Simulation summary

Compound; System; Functional; Remark; net growth per cycle of ruthenium at a deposition temperature of 100 °C [atoms/nm²]; net growth per cycle of ruthenium at a deposition temperature of 200 °C [atoms/nm²]; net growth per cycle of ruthenium at a deposition temperature of 300 °C [atoms/nm²]; net growth per cycle of ruthenium at a deposition temperature of 400 °C [atoms/nm²]
thermal atomic layer deposition of Ru on Ru(0001) from Ru(dmbd)(CO)3 and CH3CH2OH, with the metal precursor dosed first; doses: 10 Pa for 2 s then 100 Pa for 10 s, with 5 s purges, dmbd: 2,3-dimethylbutadiene; a mean-field microkinetic model on rev-vdW-DF2 (worse than guessing on published processes); "this model missed its lab check; the model has no sink for the precursor's carbon, so any that stays limits growth; no growth of Ru, with solid C favoured; that may be false, as this functional puts deposition too far uphill"; 0.00; 0.00; 0.00; 0.055